{"compound": "VO(PO4)", "space_group": "P21/c", "method": "r²SCAN", "effective electron mass in the b direction [m_0]": 1.7, "me* at 8° from a [m_0]": 2.3, "conduction-band effective mass at 8° from the normal to the (001) plane [m_0]": 7.7}